First-principles data

cubic Sr₃ZnO (strontium zinc oxide) (Pm3̄m) was studied in rMS-RPBEl, where its density of electronic states g(E) within roughly 0.2 eV on either side of the Fermi level equals 0.825 states/eV per atom.

tetragonal Hf₃Se₂ (hafnium selenide) (I4/mmm) was studied in HISS, where its density of electronic states g(E) within roughly 0.2 eV on either side of the Fermi level equals 0.242 states/eV per atom.

Ba2Bi2O2Se3 (C2/m) was studied in SevenNet-l3i5 (machine-learned potential), where its VRH shear modulus G equals 15.84 GPa, its Hill Young's modulus EH equals 40.13 GPa, its highest zone-center phonon frequency of the computed cell equals 513.8 cm-1, its Hill-averaged Poisson ratio equals 0.267, its polycrystalline longitudinal elastic wave velocity vl equals 2.778 km s⁻¹ and its polycrystalline transverse sound velocity equals 1.567 km s⁻¹.

rhombohedral AuInSe₂ (gold indium selenide) (R3m) (on the lattice of TlInSe2) was studied in HSE06, where its computed bandgap equals 0.00 eV.

monoclinic Sn₂Be₂P₃As (C2) (-1.2% biaxial strain in the (001) plane) was studied in SevenNet-0+D3(BJ) (machine-learned potential), where its energy relative to the unstrained structure equals 1.774 meV per atom and its average of the two in-plane principal stresses (tension taken as positive) equals -1.179 GPa.

orthorhombic Ag₄SrBaGe₂Si₂ (Amm2) (+3% biaxial strain in the (001) plane) was studied in r2SCAN, where its largest Ba–ligand distance in the first coordination shell equals 3.523 Å and its ε⊥ (normal to the (001) plane) equals -2.474 %.

monoclinic SnHf₂SSe₅ (Cm) (+3% uniaxial strain along [010]) was studied in HSE06+D3(BJ), where its atomic volume equals 24.4 Å3/atom.

RbNaPtC2 (P3m1) was studied in PBEsol (remark: doubtful), where its harmonic average of the effective mass of holes over crystal directions equals 0.467 m₀.

Within v2-sregTM, tetragonal Cs₂PtH₄ (cesium platinum hydride) (I4/mmm) is found to have a harmonic average of the effective mass of holes over crystal directions of 5.905 m₀.

rhombohedral Al₃InBN₅ (R3m) was studied in HSE06, where its computed minimum direct energy gap equals 2.416 eV and its harmonic average of the effective mass of holes over crystal directions equals 0.736 m₀.

Hf2SiGeO8 (I-4m2) was studied in HSE06 (remark: doubtful: it includes the strain energy of another functional's geometry), where its formation energy referenced to the I41/amd phases of HfSiO₄ and HfGeO₄ equals 5.944 meV per atom.

Within LDA, rhombohedral K₂H₆GeO₆ (R3̄) (remark: doubtful: it includes the strain energy of another functional's geometry) is found to have a formation enthalpy of -1.64 eV/atom.